DFT results

With HSE06 on r2SCAN geometries, we obtain for an added tin atom in amorphous SiO2 with OH/Si = 1/6 (ε_F = E_g/2, referenced to the VBM) (remark: not checked against measurements; the glass is a bond-switching model; no lower charge was tried) a most stable charge state of 0.00 e. With DFT (r2SCAN), we obtain for vacancy-mediated manganese diffusion in AlRh (#221) (substituting for Rh, as a complex with a vacant Rh site) a Bader charge of Mn (in the lowest state) of -1.43 e, a magnetic moment of Mn (in the lowest state) of 0 μB, a relaxation volume (in the lowest state) of -6.8 Å³, a shortest Mn-Al distance (in the lowest state) of 2.51 Å and a shortest Mn-Rh distance (in the lowest state) of 2.99 Å. With DFT (r2SCAN), we obtain for Sb on Ta's site in amorphous Ta4N5 (mean over sites) (remark: not checked against measurements; a learned potential made the glass; some hops differ from the host atom's; some hops don't start from their lowest state; sites were chosen for an easy hop of the host's atom) a binding energy to a neighbouring Ta vacancy (positive if they attract) of -0.03 eV. Calculations on an O atom (bonded to 1 Ga and 3 Zn; 3.49 Å from the defect) at an O vacancy (charge +2; the missing O was bonded to 2 Ga and 2 Zn; nearest metals Ga at 2.1 Å, Zn at 2.2 Å, Zn at 2.5 Å, Ga at 2.6 Å and Ga at 3.4 Å) in amorphous In-Ga-Zn oxide (In:Ga:Zn = 1:2:1) with DFT (r2SCAN) (remark: not checked against measurements; a learned potential made the glass; without the cell's charged background, about 0.2 eV higher per unit of positive charge; with the core hole its sign may differ) yield an initial-state O 1s binding-energy shift (relative to its element's mean in the defect-free film) of 0.45 eV and an initial-state O 1s binding-energy shift (relative to the same atom without the defect) of 0.05 eV. Calculations on the gas-phase reaction Mo(N(CH3)2)4 + Si(OH)(NH2)3 → Mo(OSi(NH2)3)(N(CH3)2)3 + HN(CH3)2 (second reactant: a molecular model of a silanol on nitride; surface modeled: silicon nitride) with PBE0-D3(BJ)//ωB97X-D3(BJ) (remark: not checked against measurements; the new group bends back onto the metal, which a surface may not allow) yield a reaction enthalpy at 298 K of -32.6 kJ/mol. With PBE0-D3(BJ) on r2SCAN+rVV10 geometries, we obtain for the reaction Si-O + H2 → Si-H + H-O of one molecule with one Si-O bond in x = 1.75 composition of a-SiOₓ modeled by Si40O70 (attack at the Si of one SiO4 unit, 1.61 Å bond taken as typical, leaving O shared by 2 Si with a bridging angle of 123°) (remark: not checked against measurements; the glass is a bond-switching model) an energy of the molecule beside the bond before it reacts (relative to the free gas and the empty glass) of -0.11 eV. With r2SCAN+rVV10//rev-vdW-DF2, we obtain for the elementary step Al(C2H5)3* → Al(C2H5)2* + C2H5* on RuAl(110) with mixed Al/Ru termination (remark: this method puts whole depositions too far uphill; the slab's lower magnetic state isn't used) a reaction energy (each species adsorbed separately) of -0.38 eV. With hybrid DFT (HSE06), we obtain for B on Si's site next to N on C's site in 4H-SiC (P63mc) (in its lowest form at each charge) (remark: not checked against measurements) a lowest principal value of the elastic dipole (positive if it expands the crystal) (charge 0) of -15.1 eV, a middle principal value of the elastic dipole (positive if it expands the crystal) (charge 0) of -15.1 eV and a highest principal value of the elastic dipole (positive if it expands the crystal) (charge 0) of -1.1 eV. Calculations on a free-standing wurtzite (P6_3mc) ZnO(0001) slab with 6 cation layers (2×2 surface unit cell (36 Å²) with 3 each of OH⁻ and H⁺ adsorbed on the positive and negative sides, respectively) with r2SCAN+rVV10 (remark: not checked against measurements) yield a polar displacement in the film's middle as a share of the bulk's (along the bulk's direction) of 115 %, a polar displacement of the cations relative to the anions in the film's middle (in-plane magnitude) of 0.000 Å and a polar displacement of the cations relative to the anions in the film's middle (toward the positive face) of 0.718 Å. With DFT (r2SCAN), we obtain for an In atom (bonded to 6 O; 3.48 Å from the defect) at interstitial H (charge +1; as a hydroxyl; nearest metals In at 2.6 Å, In at 2.6 Å, In at 2.9 Å, In at 3.4 Å and In at 3.5 Å) in amorphous indium zinc oxide with an atomic In:Zn ratio of 2:1 (remark: not checked against measurements; a learned potential made the glass; without the cell's charged background, about 0.2 eV higher per unit of positive charge; with the core hole its sign may differ) an initial-state In 1s binding-energy shift (relative to its element's mean in the defect-free film) of -0.29 eV and an initial-state In 1s binding-energy shift (relative to the same atom without the defect) of -0.07 eV. With rev-vdW-DF2, we obtain for NO adsorbed on Si-terminated NiSi2(111) precovered with 15.6 Si per nm² (1.15 nm² cell) (remark: the surface itself rearranges) a net Bader charge on the adsorbate of -2.17 e, a work function change on adsorption of -0.08 eV and a highest harmonic wavenumber of the adsorbate of 759 cm-1. With HSE06 on r2SCAN geometries, we obtain for a Zn atom (bonded to 4 O; 3.62 Å from the defect) at an O vacancy (charge +2; the missing O was bonded to 1 In, 1 Ga and 1 Zn; nearest metals Ga at 2.2 Å, In at 2.5 Å, Zn at 2.6 Å, In at 3.1 Å and Ga at 3.5 Å) in amorphous oxide with a metal composition of In:Ga:Zn = 3:2:1 (remark: such values missed their lab check; a learned potential made the glass) a quadrupole coupling C_Q of ⁶⁷Zn of 25.4 MHz. With HSE06 ΔSCF, we obtain for an O atom (bonded to 2 Si at 1.62 Å with an angle of 123°; 4.8 Å from the defect's centre; 5.7 Å into the amorphous SiO2 from the interface) at an O vacancy (charge 0; 3.2 Å into the amorphous SiO2 from the interface) in a stack of all-amorphous SiO2-on-InGaZnO4 stack (remark: atoms' shifts narrowly missed their lab check; one small model of the interface; includes this model's interface dipole) a core-level O 1s binding-energy shift (relative to the mean line inside the amorphous InGaZnO4 without the defect) of 1.50 eV. With r2SCAN+rVV10//rev-vdW-DF2, we obtain for the reaction Hf(NH2)CpCl3* → Hf(NH2)CpCl2* + Cl* on Hf/N-terminated HfN(100) (remark: this method puts whole depositions too far uphill) a reaction energy (each species adsorbed separately) of -0.72 eV. Calculations on Be/Ge co-doped rocksalt GaN with 4.17% Be and 4.17% Ge on the cation sites (fully relaxed, single Ga44Be2Ge2N48 SQS) with HSE06 on r2SCAN+rVV10 geometries (remark: this method missed its lab check) yield a calculated band gap (counting any defect levels) of 1.90 eV. With HSE06 on r2SCAN geometries, we obtain for an O atom (bonded to 1 In and 2 Ga; 3.37 Å from the defect) at an O vacancy (charge +2; the missing O was bonded to 3 Ga; nearest metals Ga at 2.2 Å, Ga at 2.3 Å, Ga at 2.3 Å, Ga at 3.4 Å and In at 3.4 Å) in amorphous indium gallium oxide with an atomic In:Ga ratio of 1:5 (remark: such values missed their lab check; a learned potential made the glass; the sign means little, as η is near 1) a quadrupole coupling C_Q of ¹⁷O of -5.65 MHz.